compound & symmetry & system & method & remark & result \\
\hline
ZnInGaO$_{4}$ & R3m, #160 & point defect Mn$_{\mathrm{Zn}}$, ordered structure, charge state +1, 4 unpaired electrons, phonon-carrier scattering neglected, directionally averaged & HSE06 (partly with r²SCAN force constants) + T-matrix and Boltzmann transport & the same calculation in r2SCAN missed its lab check on dopants that give free carriers; the defect's scattering is probably a little low; leaves out scattering by the defect's spin or reorientation; the real, disordered material conducts heat much less well & lattice thermal conductivity at 300 K (1e17 defects/cm³) 24.6 W/(m K); lattice thermal conductivity at 300 K (1e18 defects/cm³) 24.6 W/(m K); lattice thermal conductivity at 300 K (1e19 defects/cm³) 24.3 W/(m K); lattice thermal conductivity at 300 K (1e20 defects/cm³) 22.3 W/(m K); lattice thermal conductivity at 300 K (1e21 defects/cm³) 15.3 W/(m K) \\
4H-SiC & P63mc & Cu on Si's site, 4H polytype, hexagonal (h) Si site, charge -2, 1 unpaired electron, no free-carrier scattering, averaged over directions & r²SCAN + T-matrix and Boltzmann transport & this method missed its lab check on dopants that give free carriers; the defect's scattering is probably a little low; leaves out scattering by the defect's spin or reorientation; rough, as its electronic state depends on the k-points; sensitive to a small gap between the defect's levels & lattice thermal conductivity at 300 K (1e17 defects/cm³) 425 W/(m K); lattice thermal conductivity at 300 K (1e18 defects/cm³) 401 W/(m K); lattice thermal conductivity at 300 K (1e19 defects/cm³) 304 W/(m K); lattice thermal conductivity at 300 K (1e20 defects/cm³) 158 W/(m K) \\